r2SCAN+rVV10 gives CuRa2O2Br (R-3m) an energy above the convex hull of 0.0 meV atom⁻¹, an E_coh of 4.60 eV atom⁻¹, a ρ of 6.24 g/cm^3 and a ΔEf with SOC of -2.157 eV atom⁻¹.
DFT (r2SCAN) predicts that Mg2AgTlS4 (I-42m) has a volume per atom of 24 Å³ per atom.
DFT (r2SCAN) gives ordered CaHf0.5Zr0.5N2 (P2/m) a mh* (∥ a) of 0.42 m₀, a mh* (∥ b) of 0.42 m₀ and a hole effective mass perpendicular to the ab plane of 0.98 m₀.
DFT (r2SCAN) predicts that BeZnSe2 (Pna2_1) has a Zn 3d electron count per atom (filled states) of 10, a centre of gravity of the occupied Zn 3d states with respect to the top of the valence band of -6.41 eV, a Se 4p electron count per atom (filled states) of 4.8 and a centre of gravity of the occupied Se 4p states with respect to the top of the valence band of -2.63 eV.
DFT (r2SCAN) gives Pd9PtAu2 (P4/mmm) a volume per atom of 15 Å³ per atom.
DFT (r2SCAN) predicts that bismuth tungsten oxide (Cmc2_1) has an electron effective mass mn* (density of states) of 4.1 m₀, an effective density of states at the conduction band edge at 300 K of 2.1e+20 cm^-3, an energy of the next conduction band above the lowest one of 0.81 eV, a mh of 2.9 m₀, a mdh* of 6.7 m₀ and a 300 K effective density of valence-band states NV of 4.4e+20 cm^-3.
DFT (r2SCAN) predicts that LaYIn3 (Cmcm) has a ρλ figure of merit along the worst transport axis of 51.4 ×10⁻¹⁶ Ω m² and a transport spin polarisation of 14 %.
DFT (r2SCAN) gives PdCo3Hf8 (C222) a net magnetization of 0.1 Bohr magnetons per atom.
r2SCAN+rVV10 shifted to the HSE06 gap predicts that Mg2SBr2 (R-3m) has a threshold energy for direct absorption of 1 per micrometer of 5.25 eV, a calculated absorption onset energy minus bandgap of 0.22 eV, a threshold energy for direct absorption of 10 per micrometer of 5.61 eV, an optical absorption coefficient for vertical transitions at a wavelength of 589 nm of 0.00 per μm and an ideal solar cell efficiency for a 0.5 μm thick absorber with direct absorption only of 0.0 %.
DFT (r2SCAN) gives ordered Zr3In0.5Al0.5 (P4/mmm) an average volume of zirconium atoms by Bader partitioning of 20.0 Å3, an average volume of indium atoms by Bader partitioning of 28.4 Å3 and an average volume of aluminum atoms by Bader partitioning of 24.6 Å3.
DFT (r2SCAN) predicts that PdPtAgSn (F-43m) has an interband part of Im ε(ω) at a photon energy of 3 eV of 5.9 and an interband part of Im ε(ω) at a photon energy of 5 eV of 6.1.
r2SCAN+rVV10 gives TcTlLiCl6 (P-31c) an E_form of -1.3 eV atom⁻¹.
r2SCAN+rVV10 predicts that BaGe2Te4 (I4/m) has a real part of the dielectric constant at a wavelength of 633 nm of 9.6 and an absorptive part ε2 of the complex permittivity for 633 nm light of 6.5.
DFT (r2SCAN) predicts that ordered K0.25Li0.75PaS3 (Im-3) has an average volume of potassium atoms by Bader partitioning of 20.6 Å3, an average volume of lithium atoms by Bader partitioning of 4.4 Å3, an average volume of protactinium atoms by Bader partitioning of 18.8 Å3 and an average volume of sulfur atoms by Bader partitioning of 31.5 Å3.
DFT (r2SCAN) gives Sn6NiEr2 (Cmmm) a C44 of 40.9 GPa, a C55 of 61.2 GPa and a C66 of 45.7 GPa.
DFT (r2SCAN) gives MgAgZn3 (P21/m) an unscreened plasma frequency of 6.26 eV, a √⟨v_F²⟩ of 9.29 ×10⁵ m/s, a ρλ of 12.7 ×10⁻¹⁶ Ω m², a smallest intraband plasma frequency of 5.29 eV, a highest plasma frequency ωp in any direction of 6.82 eV and a resistivity scaling figure of merit ρλ for the best axis of 11.5 ×10⁻¹⁶ Ω m².
DFT (r2SCAN) gives Sc3Au2Ga3 (P-62m) a calculated electronic band gap of 0.0 eV.
r2SCAN+rVV10 predicts that ordered VTe1.5Se0.5 (Pm) (remark: metallic, and in good metals electrons carry most of the heat) has a Pugh ratio (K/G) of 1.78, a speed of longitudinal sound waves of 3.23 km s⁻¹, a transverse sound velocity of 1.83 km s⁻¹, an average sound velocity of 2.04 km s⁻¹, a Debye temperature θD of 209 K and an amorphous limit of the lattice thermal conductivity of 0.46 W/(m·K).
DFT (r2SCAN) predicts that Ta2Sc3C4 (C2/m) has an E_form of -0.7 eV atom⁻¹.
DFT (r2SCAN) gives UPu2N4 (Pbam) an average volume of uranium atoms by Bader partitioning of 15.3 Å3, an average volume of plutonium atoms by Bader partitioning of 17.9 Å3 and an average volume of nitrogen atoms by Bader partitioning of 13.0 Å3.
DFT (r2SCAN) gives Zn2SrP2 (I4/mmm) an energy spacing of the two uppermost valence bands of 0.25 eV.
r2SCAN+SOC gives YTaO4 (Cmc21) a valence-band spin splitting of 2 meV and a spin-splitting energy ΔE (CB) of 0.00 meV.
r2SCAN+rVV10 predicts that SnN2H4F2 (C2/m) has an electron mass parallel to the b-axis of 0.29 m₀, an electron eff. mass (21° off the (100) normal) of 0.47 m₀ and an electron effective mass in a direction tilted 21 degrees from the c axis of 0.58 m₀.
DFT (r2SCAN) predicts that TaHfN3 (Pnma) has a C11 of 422 GPa, a C12 of 167 GPa, a C13 of 212 GPa, a C22 of 649 GPa, a C23 of 163 GPa and a C33 of 374 GPa.
r2SCAN+SOC predicts that Rb2MgC2O6 (R-3m) has a r2SCAN gap with SOC of 5.03 eV.
DFT (r2SCAN) predicts that Ni4YP2 (R-3m) has an optical reflectivity R at 450 nm of 39 %, an optical reflectivity R at 550 nm of 46 %, an optical reflectivity R at 633 nm of 51 % and an optical reflectivity R at 650 nm of 52 %.
DFT (r2SCAN) gives SrZnOSe (Pnma) a C11 of 146 GPa, a C12 of 23.3 GPa, a C13 of 34.0 GPa, a C22 of 111 GPa, a C23 of 53.2 GPa and a C33 of 82.6 GPa.
r2SCAN+U gives ULiRbCl5 (C2/c) an electron effective mass in a direction tilted 3 degrees from the c axis of 3.3 m₀ and an electron eff. mass (3° off the (100) normal) of 30 m₀.
DFT (r2SCAN) gives TaZr3C4 (Pm-3m) a lightness in the CIE L*a*b* color space of 69, a color coordinate a* of -2, a CIELAB b* of -1 and a CIE 1976 a,b chroma of 3.
r2SCAN+rVV10 gives La3GeN (P4/mbm) a μ_0M_s of 0.084 T and a DOS spin polarization at EF of -3 %.
DFT (r2SCAN) predicts that Pd3La2Si5 (Ibam) has a lightness in the CIE L*a*b* color space of 76, a color coordinate a* of 0.00, a CIELAB b* of 2 and a CIE 1976 a,b chroma of 2.
DFT (r2SCAN) gives Rh5CuS8 (F-43m) a mean net atomic charge of Cu from Bader analysis of 0.60 e, a mean net atomic charge of Rh from Bader analysis of 0.58 e and a mean net atomic charge of S from Bader analysis of -0.44 e.